First-principles data

crystal & symmetry & system & theory & cell volume per atom [Å³/atom] \\
\hline
ordered Ge$_{0.25}$Si$_{0.75}$O$_2$ & #65 & -2.25% uniaxial strain along [010] & rigid-ion Morse (force field) & 8.5 \\
Y2InGaO6 & R3 & at 4 GPa & r²SCAN & 12.5 \\